Calculated properties

r2SCAN+rVV10//rev-vdW-DF2 predicts that SiN(C(CH3)(NCH3))(CH3) adsorbed on Rh(111) (remark: the same calculation in rev-vdW-DF2 missed its lab check; the slab's lower magnetic state isn't used) has an E<sub>f</sub> (vs. CH<sub>4</sub>(g), NH<sub>3</sub>(g), SiH<sub>4</sub>(g), H<sub>2</sub>(g)) of 1.80 eV.
r2SCAN+rVV10 predicts that wurtzite AlN with Lu on 33.3% of the cation sites ((0001) film at +2% biaxial strain, one quasi-random Al32Lu16N48 cell) has an effective coordination of Al atoms of 3.9, a mean bond length at Al sites of 1.931 Å, an effective coordination of Lu atoms of 4.1, a mean bond length at Lu sites of 2.187 Å, an effective coordination of N atoms of 3.6 and a mean bond length at N sites of 1.979 Å.
RPBE//r2SCAN+rVV10 gives the removal of one surface atom as InBr(g) on InP(110) slab with 4.1 HBr per nm² adsorbed on its originally bare surface (1.47 nm² cell) (remark: not checked against measurements; an upper bound) an energy required for removal at the least strongly held site found, any ligands being taken from the surface of 1.85 eV.
HSE06 on r2SCAN geometries gives an O atom (bonded to 1 In, 1 Ga and 1 Zn; 2.80 Å from the defect) at an O vacancy (charge 0; the missing O was bonded to 2 In and 1 Ga; nearest metals In at 1.0 Å, In at 2.2 Å, Ga at 2.9 Å, Ga at 3.4 Å and Zn at 3.7 Å) in amorphous InGaZnO<sub>4</sub> quenched at 270 K/ps (remark: such values missed their lab check; a learned potential made the glass; the structure isn't a minimum in HSE06) a nuclear quadrupole coupling constant C_Q of ¹⁷O of 5.56 MHz.
r2SCAN+rVV10 predicts that TiCl4 adsorbed on a full inhibitor layer of aniline (bound by aniline → C6H6N* + ½ H2; 1.9 per nm²) on clean Ru(0001) (1.57 nm² cell) has a shortest adsorbate–surface Cl–Ru distance (Cl of the adsorbate, Ru of the surface) of 2.47 Å, a shortest adsorbate–surface Ti–Ru distance (Ti of the adsorbate, Ru of the surface) of 2.32 Å, a height of the precursor's Ti relative to the undisturbed layer's topmost non-H atom of 0.0 Å and a net charge of the adsorbed molecule by Bader charge analysis of -0.74 e.
RPBE//r2SCAN+rVV10 predicts that the removal of one surface atom as Cu(g) on initially bare Cu(111), after adsorbing 9.1 O per nm² (0.66 nm² cell) (remark: not checked against measurements; a rebuilt layer, which a real surface needn't reach; an upper bound) has an energy required for removal at the least strongly held site found, any ligands being taken from the surface of 3.09 eV.
transition-state theory on RPBE with PBEsol's prefactor predicts that an Zr adatom on Zr(0001) (remark: the same calculation in r2SCAN+rVV10 missed its lab check on barriers; the slab's magnetism may be an artefact; only a scale, as the barrier is under 3 kT) has a single-path hopping rate in the most favorable direction at 25 °C of 4.7e+11 s⁻¹, a single-path hopping rate in the most favorable direction at 100 °C of 5.8e+11 s⁻¹, a single-path hopping rate in the most favorable direction at 250 °C of 7.5e+11 s⁻¹ and a single-path hopping rate in the most favorable direction at 400 °C of 8.6e+11 s⁻¹.
HSE06 on r2SCAN geometries predicts that an In atom (bonded to 5 O; 3.73 Å from the defect) at an O vacancy holding one H (charge -1; as H on metal; the missing O was bonded to 1 In, 1 Ga and 1 Zn; nearest metals Ga at 2.0 Å, In at 2.1 Å, Zn at 2.4 Å, In at 3.2 Å and Zn at 3.5 Å) in non-crystalline In–Ga–Zn oxide with [In]:[Ga]:[Zn] = 1:1:4 (remark: such values missed their lab check, which had only other elements; a learned potential made the glass; it may ionize in a larger cell; metals trap two of the electrons, and in HSE06 such forms are almost never as stable as charge +1; the sign means little, as η is near 1) has a ¹¹⁵In nuclear quadrupole coupling constant (C_Q) of 207 MHz.
HSE06 on r2SCAN geometries predicts that an extra Rh atom in fluorosilicate glass (SiOF) with 7% F (charge +1, mean over cells) (remark: not checked against measurements; the glass is a bond-switching model) has a migration barrier over 10 Å from the lowest-energy site of 0.49 eV.
r2SCAN+rVV10//rev-vdW-DF2 gives cyclo[CCHCHCHCH]/C54-TiSi<sub>2</sub>(111), Si-terminated (remark: the same calculation in rev-vdW-DF2 missed its lab check; the surface itself rearranges) a reaction energy of formation from gaseous CH<sub>4</sub> and gaseous H<sub>2</sub> of 6.45 eV.
r2SCAN on r2SCAN+rVV10 geometries gives a freestanding (100)-oriented antipolar Pbca HfO<sub>2</sub> thin film with a thickness of 6 cation layers (indexed on a 10.0 × 5.2 × 5.0 Å cell, with 1 HCl taken up on each face per 26 Å² cell) (remark: not checked against measurements) a surface formation energy (mean of both faces, relative to the crystal and free HCl at 0 K) of 0.86 J/m², an energy above the monoclinic bulk (space group P21/c), with HCl referenced to the free molecule at 0 K of 278.6 meV per cation, an energy of the uncleaved crystal above the bulk monoclinic phase (space group P21/c) of 44.1 meV per cation and a binding energy per adsorbed HCl relative to the pristine film (negative for favorable binding) of -2.059 eV.
G₀W₀@r2SCAN + r2SCAN relaxation energies gives Ti on the Y site (TiY) in YAG (Y<sub>3</sub>Al<sub>5</sub>O<sub>12</sub>) in Ia-3d (remark: less sure for a partly filled d or f shell; the host's gap may be too narrow; not converged with the cell's size; not checked against measurements) a (0/+1) thermodynamic transition level above the valence band edge of 3.46 eV.
PBEsol on r2SCAN geometries gives Co migration by the interstitial mechanism in TiAlN2 in I41/amd (an ordered alloy) (remark: not checked against measurements) an E<sub>m</sub> along [100] of 1.15 eV, a barrier to long-range 3D migration of 1.31 eV and an E<sub>sol</sub> of Co at the highest saddle point (μ_Co = E<sub>bulk</sub>) of 7.11 eV.
r2SCAN ΔSCF on HSE06 geometries gives an O atom (bonded to 3 Al at 1.68 to 1.98 Å; 2.6 Å from the defect's centre; 2.9 Å into the amorphous Al2O3 from the interface at the Ga face (0001) of GaN) at an O vacancy (charge +2; 4.8 Å into the amorphous Al2O3 from the interface at the Ga face (0001) of GaN) in a stack of Al<sub>2</sub>O<sub>3</sub> on (0001) GaN (remark: atoms' shifts narrowly missed their lab check; one small model of the interface; the glass has partly ordered; includes a wider rearrangement of the stack; not converged with the cell's size) an E<sub>B</sub>(O 1s, with defect) − E<sub>B</sub>(O 1s, same atom without defect) of 1.29 eV.
HSE06-D3(BJ)//r2SCAN+rVV10 predicts that the reaction CH2* → CH* + H* (decomposition of an adsorbed fragment; the group's H moves to a surface Si atom that is bonded to its site) bridging neighbouring atoms of two dimers in one row (Si and Si) on otherwise bare Si(001)-(2×1) (2.36 nm² cell) (remark: not checked against measurements; a state with two lone dangling bonds may have a lower, spin-polarized form) has a reaction energy of 0.99 eV.
r2SCAN-D4//ωB97X-D3(BJ) gives gaseous POBr3 (name: tribromooxophosphorus) (remark: not checked against measurements) a vertical ionization energy of 10.42 eV, an adiabatic IP of 10.31 eV, an EA_vert of 1.10 eV, an adiabatic electron affinity E<sub>ea</sub> of 2.46 eV and a first VDE of the corresponding monoanion of 3.37 eV.